DFT results

Calculations on Bi$_{5}$AuCa$_{8}$ (#82) with DD-r2SCANH yield a calculated maximum gap around the Fermi energy of 1.050 eV and a calculated HOMO-LUMO gap of 1.050 eV. Calculations on delafossite AgInO2 (R-3m) with DD-RSH-CAM yield a calculated maximum gap around the Fermi energy of 2.394 eV and a calculated HOMO-LUMO gap of 2.394 eV. Measurements on it find a band gap of 1.92 eV (α, delafossite). Calculations on Sn substituting for Al in AgAlSe2 (P-4m2) (1 in 8) with GGA-PBEsol (remark: doubtful: the moment doesn't fit the electron count, so bands are partly filled on this k-mesh) yield a calculated maximum gap around the Fermi energy of 0.592 eV and a calculated HOMO-LUMO gap of 0.000 eV. Experimentally, undoped AgAlSe2 (chalcopyrite, I-42d) has a band gap of 2.55 eV. Calculations on Sn substituting for Cr in MgCr3VS8 (R3m) (1 in 6) with HSE yield a calculated maximum gap around the Fermi energy of 1.066 eV, a calculated HOMO-LUMO gap of 1.066 eV, a net spin magnetisation per cell of 16 Bohr magnetons and a maximum atom-resolved spin moment of 3.052 Bohr magnetons.